Calculated properties

compound, symmetry, theory, calculated lowest direct band-gap energy E_dir [eV], expt.
wurtzite GaN, P63mc, PBE0@PBE, 3.575, "band gap 3.44 eV (hexagonal, 298 K)"